Computed values

DFT (PBEsol) run on hydrogen-terminated silicon (100)-(2×1) with one hydrogen atom at each end of every dimer, band of the rock of CH3 bonded to C (mixed with the C-C stretch of CH3 bonded to C; the 3rd highest in wavenumber of 5 such; 5 modes per cell) at the reacting site after the step Si-H* + Mo(NtBu)2(NMe2)2 → Si-Mo(NtBu)2(NMe2)* + HNMe2, 1.2 nm² surface cell (remark: not checked against measurements; the product may have lower forms; rough, from few k-points) finished: sum of the two in-plane components of the infrared intensity per cell = 2.3 km/mol
RPBE run on tetragonal silica (space group P4_12_12, no. 92), low-cristobalite structure, sheared along [100] on the (010) plane, other five stress components relaxed finished: τ_true at shear strain γ = 21% = 5.57 GPa, τ_true at shear strain γ = 24.5% = 6.46 GPa, τ_true at shear strain γ = 28% = 7.34 GPa, τ_true at shear strain γ = 31.5% = 8.25 GPa, τ_true at shear strain γ = 35% = 9.21 GPa, τ_true at shear strain γ = 38.5% = 10.2 GPa
r2SCAN+rVV10 on rev-vdW-DF2 geometries run on bare CoSi2(111), ending in a Si-Co-Si trilayer, ordered monolayer of the carboxylic acid C5H10O2 (R-COOH → RCOO* + ½ H2, R = butyl), 2-molecule cell, 5.47 molecules/nm² (remark: this kind of calculation missed its lab check; such changes were mostly too negative; includes a rearrangement of the surface) finished: work function difference (coated minus uncoated) = -3.37 eV
DFT (r2SCAN) run on cubic Al8SbAs7 (space group F-43m, no. 216), lanthanum atom occupying an aluminum lattice site (LaAl), ordered alloy, 16e site, 4 As neighbours at a mean 2.48 Å finished: Q_Bader(La), q = 0 = 1.64 e
DD-PBE0 on HSE06 geometries run on alpha-Al2O3 (space group R-3c), Cl on O's site next to Si on Al's site, charge -1, spin 1/2, about C1 symmetry, nucleus: Al with 6 O at 1.87 to 2.21 Å, 2.48 Å from the atom with the most spin finished: aluminum-27 nuclear quadrupole coupling eQV_zz/h = 0.83 MHz, site spin magnetisation (Voronoi-cell integration) = 0.048 electrons
r2SCAN on HSE06 geometries run on monoclinic IGZO (space group P2/m, no. 10), nitrogen–nitrogen complex (NO–NO), Ga and Zn ordered in rows, charge +2, spin 1, on the O site with 2 Ga and 2 Zn at a mean 1.99 Å and the O site with 3 In and 1 Zn at a mean 2.12 Å, about C1 symmetry, nucleus: Zn with 3 O at 1.89 to 2.02 Å and 2 N at 2.01 to 2.19 Å, 2.01 Å from the atom with the most spin (remark: the ground state is unsure) finished: ⁶⁷Zn quadrupolar coupling constant C_Q = -28.9 MHz, site spin magnetisation (Voronoi-cell integration) = 0.042 electrons
r2SCAN+rVV10 run on amorphous TiSi2O6, one He atom, at one cell's lowest site, centred 3.2 Å from the nearest atom of the undisturbed glass, closest contact He to O 3.20 Å, at rest (remark: a learned potential made the glass) finished: highest harmonic vibrational wavenumber of the guest in the rigid glass = 60 1/cm
DFT (r2SCAN) run on transport of a substitutional Ag atom with an accompanying vacancy on the Al sublattice along the Σ3 (112)[1-10] symmetric tilt grain boundary of CsCl-prototype IrAl (remark: not checked against measurements; a path might leave an antisite behind) finished: migration barrier E_m, [11-1] direction = 3.68 eV, migration barrier along the easiest direction, referenced to bulk = -0.29 eV, migration barrier in the easiest direction minus the bulk's, plus the segregation energy = -0.62 eV
DD-PBE0 on HSE06 geometries run on monoclinic zirconia (space group P2_1/c, no. 14), sulfur atom occupying an oxygen lattice site (SO), charge +1, spin 1/2, on the O site with 3 Zr at a mean 2.09 Å, about C1 symmetry, nucleus: S with 2 O at 2.34 to 2.60 Å and 4 Zr at 2.45 to 2.94 Å, part of the defect and with the most spin (remark: this charge is never the stable one) finished: ³³S nuclear quadrupole coupling constant = -31.7 MHz, site spin magnetisation (Voronoi-cell integration) = 0.542 electrons
r2SCAN+rVV10 run on lanthanum-doped HfO2, antipolar orthorhombic phase (Pbca), 12.5% of cation sites doped, 3.12% of oxygen sites vacant as compensation, in-plane cell vectors of the polar phase's (001) plane scaled by -2% biaxial strain, own orientation of lowest energy, one special quasi-random Hf28La4O62 cell finished: effective coordination number of La = 6.9, mean bond length at La sites = 2.416 Å, effective coordination number of Hf = 6.5, mean bond length at Hf sites = 2.125 Å, effective coordination number of O = 3.2, mean bond length at O sites = 2.136 Å
DFT (r2SCAN) run on added argon atom in amorphous Ta2N, in one cell, at the highest saddle of the easiest endless path, with nearby atoms Ta 2.42, Ta 2.44, Ta 2.51, N 2.58, N 2.59, N 2.61, Ta 2.72, Ta 3.01, Ta 3.01 Å away, without zero-point energy (remark: not checked against measurements; a most stable site has a host atom moved to another place, and a lower one may have been missed; for H in metallic glasses such barriers are mostly above the measured ones; a learned potential made the glass) finished: activation barrier for diffusion = 5.08 eV
PBE0-D3(BJ)//ωB97X-D3(BJ) run on gas-phase dissociative electron attachment e⁻ + Ge(OH)(iPr-amd) → Ge(OH)⁻ + iPr-amd, iPr-amd: N,N'-diisopropylacetamidinato (remark: not checked against measurements) finished: thermochemical threshold at 0 K = 3.01 eV